Computed values

compound & case & functional & remark & entropy of sublimation at 298 K and 1 bar [J/(mol K)] \\
\hline
solid Mn2(C8H6)(CO)6 (C8H6 has SMILES C1=CC2=CC=CC2=C1) & molecular crystal, SG P$\bar{1}$, 1 f.u./primitive cell & rev-vdW-DF2 & this method missed its lab check on differences between like compounds; probably too high, as the crystal has no thermal expansion or disorder & 242 \\